Computed values

Compound & Method & Nearest surface Ir distance from adsorbate C [angstrom] & Nearest surface Ir distance from adsorbate O [angstrom] & d$_{max}$(C-C) within the adsorbate [angstrom] & Intra-adsorbate C–O bond length [angstrom] \\
\hline
CH$_3$CHC(O)CHCCC* on Ir(211) & rev-vdW-DF2 & 1.95 & 2.03 & 1.51 & 1.35 \\